DFT results

compound  symmetry  functional  remark  total magnetic moment per atom [μ_B/atom]
GaAgP2S6  P-31c, No. 163  HSE06+D3  -  0.00
Al3CdLiP4  P-4m2, No. 115  r²SCAN+rVV10  -  0.00
PtSe  P42/mmc  r²SCAN  -  0.00
LiGaGe2P4  I-42m  r²SCAN+rVV10  -  0.00
beta-NaFeO2-type SnMgN2  -  r²SCAN+rVV10  -  0.00
NbTeS4  P21/c, No. 14  vdW-DF3-opt2  -  0.00
Mg3Te2Se2  P21/c, No. 14  HSEsol  -  0.00
AlBe9Co2  P-4m2, No. 115  r²SCAN  -  0.00
SnAuHf  F-43m, No. 216  r²SCAN  -  0.00
Mo3O3N  P63/m  r²SCAN  -  0.00
BaI2O6  C2/c, No. 15  r²SCAN  -  0.00
Al4Ga2PtNa  P4/mmm, No. 123  r²SCAN  -  0.00
TaTlO3  R-3, No. 148  HSE06  -  0.00
KNbB2O6  R-3, No. 148  r²SCAN  -  0.00
NbNF  I41md  r²SCAN  -  0.33
1T-TaS2  -  optB86b-vdW  -  0.00
osarsite (OsAsS)  P21/c  r²SCAN+rVV10  -  0.00
Nb3W  Pmma  r²SCAN  -  0.00
NbSc2B5  Cmcm, No. 63  r²SCAN  the magnetic order is undecided  0.07
TaNi2La3O9  P21/c, No. 14  r²SCAN+U  -  0.00
Zn8N8H16ClF7  P1, No. 1  r²SCAN  -  0.00
NbRbTe2  P63/mmc, No. 194  r²SCAN+rVV10  -  0.00
α-NaN3  -  r²SCAN  -  0.00
FeCa2H6  Fm-3m, No. 225  r²SCAN  -  0.00